HISS run on N on O's site with added H near the interface of amorphous Al2O3 on β-Ga2O3(-201), β-Ga₂O₃, 3.3 Å from interface 1 (remark: one site in one model; a metastable level in HSE06; the passivant doesn't stay bonded at the defect; its depth differs with its charge; the same calculation in HSE06 missed its lab check) finished: ε(+4/+3) − E_VBM(β-Ga₂O₃) = 1.74 eV